{"formula": "HfZrO4", "sg": "P-1, No. 2", "case": "Pt dopant on a Hf site, chemically ordered alloy", "xc": "DD-RSH-CAM", "lowest stable charge state [e]": -4}